First-principles data

- RbMn5S8 (C2/m): PBEsol mean separation ⟨d⟩ between manganese and its 6 closest neighbors 2.313 Å